Within r2SCAN+D3(BJ)-ATM, a neutral Al self-interstitial in Al1 Ga2 N3 [P31m, No. 157] (36-atom cell, from the pure elements) (remark: doubtful: it includes the strain energy of another functional's geometry) is found to have a formation energy of 8.59 eV. Within r2SCAN, the (110) surface of Cu3GeO4 [Pmn21] (8.3 Å film) is found to have a surface energy of 0.66 J/m². The (110) surface of Co5 Mn1 [P4/mmm, No. 123] (10.3 Å film) was studied in MEAM (force field), where its surface energy equals 2.00 J/m². A Re-for-Ge substitution in chalcopyrite ZnGeP2 [I-42d, No. 122] (1 in 8) was studied in r2SCAN, where its net spin moment of the cell equals 0.929 μB and its largest spin moment on one atom equals 0.452 μB. A Cd-for-Ga substitution (site 1 of 5) in ordered In0.375Ga0.625Sb [P3m1, No. 156] (1 in 15) was studied in GAM, where its calculated gap between filled and empty levels equals 0.000 eV. Within r2SCAN+SOC, a Nb-for-Ti substitution in B4 Hf1 Ti2 [Immm, No. 71] (1 in 10) is found to have a density of states within about 0.4 eV of the Fermi level of 0.297 states/eV per atom. Within r2SCAN, an In-for-Ga substitution in Ga1 Mn2 Zn1 [P4/mmm, No. 123] (1 in 8) is found to have a density of states within about 0.4 eV of the Fermi level of 0.565 states/eV per atom, a spin polarisation near the Fermi level of -35.40 %, a net spin moment of the cell of 55.25 μB and a largest spin moment on one atom of 3.636 μB. Ag7Al3 [Pmm2] was studied in EAM (force field), where its volume equals 16.9 Å³ per atom. Within rev-vdW-DF2, a Rh-for-Pt substitution in cooperite (PtS) (1 in 16) (remark: doubtful: the moment doesn't fit the electron count, so bands are partly filled on this k-mesh) is found to have a calculated gap between filled and empty levels of 0.000 eV. Pd substituting for Co (site 2 of 2) in RhCo2Ni3Al6 [Amm2] (1 in 4) was studied in r2SCAN+rVV10, where its substitution energy equals -0.71 eV. Within r2SCAN, the (100) surface of BaAu2GaAl [P4/nmm] (9.2 Å film) is found to have a mean distance to the nearest neighbour of 2.784 Å, a distance between the film's outermost nuclei of 7.205 Å and a shortest distance between two atoms of 2.576 Å. Within optB88-vdW, a Pb-for-In substitution (site 3 of 3) in Al1 In6 P1 Sb6 [P1, No. 1] (1 in 12) (remark: doubtful: it includes the strain energy of another functional's geometry) is found to have a substitution energy of 0.84 eV. A S-for-Se substitution in Cs1 Hg2 In1 Se4 [I222, No. 23] (1 in 16) was studied in vdW-DF3-opt2, where its calculated widest gap near the Fermi level equals 1.417 eV and its calculated gap between filled and empty levels equals 1.417 eV. Br6 Ge1 Rb1 Sc1 [P312, No. 149] was studied in r2SCAN (remark: doubtful: it includes the strain energy of another functional's geometry), where its formation energy equals -1.65 eV per atom. Within r2SCAN, the (001) surface of Al2 Ba1 Pt1 [Cmcm, No. 63] (11.0 Å film) is found to have a mean distance to the nearest neighbour of 2.726 Å, a distance between the film's outermost nuclei of 9.528 Å and a shortest distance between two atoms of 2.467 Å. Within optB86b-vdW, a neutral Ag-on-Au antisite in AuAgS4 [P2/c] (24-atom cell) is found to have a calculated gap between filled and empty levels of 0.030 eV. A neutral V-on-Al antisite in ZnVAlO4 [Imma] (28-atom cell, from the pure elements) was studied in HSE06 (remark: doubtful: it includes the strain energy of another functional's geometry), where its formation energy equals 1.01 eV. Within HSE06, Nb on a lattice site in Al [Immm, No. 71] (1 in 48) (remark: doubtful) is found to have a substitution energy of -1.21 eV. Within r2SCAN, neutral antisite vanadium on the Ru sublattice in Ru1 V7 [Im-3m, No. 229] (32-atom cell, Ru-rich) is found to have a formation energy of 1.51 eV. The (100) surface of ScZrTi2P2 [I4mm] (5.5 Å film) was studied in PBEsol+DMFT, where its calculated band gap equals 0.00 eV. Au substituting for Mg in MgZn3Si2O8 [Imm2] (1 in 4) was studied in GAM (remark: doubtful: it includes the strain energy of another functional's geometry), where its substitution energy equals 6.55 eV. Within PBEsol, the (001) surface of Sc2 Te4 Y1 [C2/m, No. 12] (12.8 Å film) is found to have a calculated band gap of 0.00 eV. Within r2SCAN, neutral antisite Cu on the Ge sublattice in Cu5 Ge1 [C2/m, No. 12] (36-atom cell) is found to have a mean outward shift of the defect site's first shell of neighbours of -0.022 Å and a largest shift of a host atom of 0.036 Å. The (11-20) surface of Mg1 Ni4 P2 [R-3m, No. 166] (5.6 Å film) was studied in SOGGA (remark: doubtful: it includes the strain energy of another functional's geometry), where its surface energy equals 1.69 J/m².